DFT results

Crystal	Functional	Shortest bond from adsorbate Al to surface Ni [Å]	Shortest bond from adsorbate Al to surface Al [Å]	Shortest bond from adsorbate F to surface Al [Å]	Longest Al-C bond length within the adsorbate [Å]	Al-F bond length within the adsorbate [Å]
Al(CH<sub>3</sub>)<sub>2</sub>F on Al/Ni-terminated NiAl(110)	rev-vdW-DF2	2.53	2.98	1.86	1.98	1.86